Calculated properties

PBEsol gives C4TaTi2V (space group C2/m) (-4.5% (001) biaxial strain, out-of-plane dimension fixed) a density of states within about 0.2 eV of the Fermi energy of 0.328 states/eV per atom and a mean in-plane normal stress in the tension-positive convention of -42.58 GPa.
PBE predicts that AsInPSb (space group Pmm2) (-0.75% isotropic strain within the (010) plane) (remark: doubtful: the k-mesh, or the interpolation on it, may be too coarse) has a density of states within about 0.2 eV of the Fermi energy of 0.254 states/eV per atom and a mean magnitude of the group velocity on the Fermi surface of 6.077 10⁵ m/s.
r2SCAN predicts that AlHfPtZr (space group F-43m) (same cell size and shape as HfZrNiAl) has a density of states within about 0.2 eV of the Fermi energy of 1.392 states/eV per atom and a mean magnitude of the group velocity on the Fermi surface of 2.593 10⁵ m/s.
RPBE gives ordered Ta0.25Nb0.75C (space group Cmmm) (same cell size and shape as TaNb3N4) a density of states within about 0.2 eV of the Fermi energy of 0.330 states/eV per atom.